Calculated properties

C18H14Te (C2/c)
functional: r2SCAN+rVV10
mean electron mass: 3.90 m_e

monoclinic Rb$_3$NaAg$_2$As$_2$ (Pm, #6)
functional: r2SCAN+rVV10
mean electron mass: 0.33 m_e

monoclinic NaBaCr$_2$F$_9$ (P2$_1$/c, #14)
functional: r2SCAN+U
mean electron mass: 20.00 m_e

rhombohedral CsLi$_2$SbI$_6$ (R$\bar{3}$, #148)
functional: r2SCAN+rVV10
mean electron mass: 2.60 m_e

TlSnVF6 (P1)
functional: r2SCAN+U
mean electron mass: 29.00 m_e

rhombohedral Na$_3$Sc$_3$NpSe$_8$ (R$\bar{3}$m, #166)
functional: r2SCAN+rVV10
mean electron mass: 4.40 m_e

hexagonal Ca$_2$Pb$_3$(AsO$_4$)$_3$Cl (P6$_3$/m, #176)
functional: r2SCAN
mean electron mass: 1.40 m_e

rhombohedral KCdAsO$_4$ (R$\bar{3}$, #148)
functional: r2SCAN
mean electron mass: 0.46 m_e